Formula, Symmetry, System, Method, Remark, Result
W4MoSi10, C2/m, "(001) surface, 14.8 Å film", r2SCAN+rVV10, -, work function 5.19 eV
Co2GeSi, "R3, #146", "substitutional zinc impurity at the germanium site (site 2 of 2), 1 in 8", DFT (PBEsol), -, net spin moment of the cell 1.916 μB; largest spin moment on one atom 0.300 μB
Al4Pd2RuLa, "R-3m, #166", "neutral nitrogen at an interstitial site, 32-atom cell", r2SCAN+SOC, -, density of states within about 0.4 eV of the Fermi level 0.350 states/eV per atom
Ag2RhMg3, "P4/mmm, #123", -, r2SCAN+SOC, -, volume 16.9 Å³ per atom
AlCoFe7Nb3, "P3m1, #156", "neutral aluminum on the iron site (next to 6 Fe), 36-atom cell, from the pure elements", HSE06 hybrid DFT, not the ground state; doubtful: it includes the strain energy of another functional's geometry, formation energy -0.78 eV
(110)-oriented InLa3Mg2 surface, "P4/mmm, #123", 5.5 Å film, HSE06 hybrid DFT, -, density of states within about 0.2 eV of the Fermi level 0.942 states/eV per atom
(100)-oriented PtCaGe surface, "Imm2, #44", 4.3 Å film, SCAN+rVV10, -, work function 3.19 eV
silver aluminate (AgAlO2), "P6_3/mmc, #194", "substitutional lithium impurity at the aluminum site, 1 in 8", DFT (PBEsol), "doubtful: the moment doesn't fit the electron count, so bands are partly filled on this k-mesh", net spin moment of the cell 1.77 μB; largest spin moment on one atom 0.123 μB
CoRhMnTi, "F-43m, #216", -, DFT-LDA, -, net magnetic moment 1.20 μB per atom
Al8P6AsSb, Amm2, "neutral Sb interstitial, 32-atom cell", r2SCAN meta-GGA, -, largest shift of a host atom 1.918 Å
Sr4Sb2O, "I4mm, #107", -, MS2, -, hole mass (harmonic mean over directions) 0.316 m_e
Mg2SiO4, Fd-3m, "Mo substituting for Si, 1 in 8", DD-r2SCANH, -, computed gap between filled and empty levels 5.835 eV; net spin moment of the cell 2 μB; largest spin moment on one atom 1.211 μB